Computed values

AuLaN (P4/nmm)
functional: DFT-r2SCAN
calculated band-gap energy: 0.0 eV

Br6CrLiRb2 (P-3m1)
functional: HISS
calculated band-gap energy: 3.5 eV

Ag2AsIn4PTe4 (C222)
functional: r2SCANh
calculated band-gap energy: 0.6 eV

Ca3Si2SnSr3 (P-62c)
functional: rSCAN
remark: doubtful: the gap is so narrow that the bands may be crossed or inverted
calculated band-gap energy: 0.0 eV

NRhZr3 (Cmcm)
functional: MGGAC
calculated band-gap energy: 0.0 eV

SrGaSiH (P3m1)
functional: DFT-r2SCAN
calculated band-gap energy: 0.7 eV

F6RbRu, (11-20)-oriented film, thickness ≈ 8 Å, Cl substituted for the outermost F
functional: HISS
calculated band-gap energy: 3.2 eV

Ge4ScTi, (010)-oriented film, thickness: approx. 9 Å, indexing: ordered cell, substitution: Y for outermost Sc
functional: DFT-r2SCAN
calculated band-gap energy: 0.0 eV

Ca2Se2SiTe2 (Cmmm)
functional: DFT-r2SCAN
calculated band-gap energy: 0.0 eV

MoN3Y (P2_1/m)
functional: DFT-r2SCAN
calculated band-gap energy: 1.5 eV

FeGe2Y (11-20) surface (R-3m), film 4.0 angstroms in thickness
functional: PBEsol+DMFT
remark: not the ground state
calculated band-gap energy: 0.0 eV

K2VBr6 (C2/m), (001) surface, 5.9 Å film
functional: DFT-r2SCAN
calculated band-gap energy: 0.6 eV

C2NZr6, (101)-oriented film, thickness ≈ 10 Å, indexed as {301} in the underlying tetragonal cell
functional: DFT-HSE06
calculated band-gap energy: 0.0 eV

Pd5CuIn4 (P4/mmm), (110) surface, 6.8 Å film
functional: DFT-HSE06
calculated band-gap energy: 0.0 eV

Br6MgRbSb (11-20) surface (P312), film 3.5 angstroms in thickness
functional: PBEsol+D3
remark: doubtful: the cell's symmetry or starting geometry may have kept it from a lower structure
calculated band-gap energy: 2.1 eV

CoH6LiNa2 (11-20) surface (P-3m1), film 5.0 angstroms in thickness
functional: HISS
calculated band-gap energy: 4.8 eV